Computed values

Ba2InBi2 in P4/mbm by r²SCAN+rVV10 => reflectance (450 nm) 45 %, reflectance (550 nm) 42 %, reflectance (633 nm) 40 %, reflectance (650 nm) 41 %
pyrochlore Y₂V₂O₇ by r²SCAN+U => mean Bader basin volume (Y) 11.9 Å³, mean Bader basin volume (V) 7.0 Å³, mean Bader basin volume (O) 12.5 Å³
La4GaSbN in Cmcm by r²SCAN+rVV10 => nearest neighbours (La–N) 2.48 Å, nearest neighbours (La–Ga) 3.19 Å, nearest neighbours (La–Sb) 3.20 Å
Sc2MgPt2 in P4/mbm by r²SCAN => reflectance (450 nm) 47 %, reflectance (550 nm) 50 %, reflectance (633 nm) 61 %, reflectance (650 nm) 62 %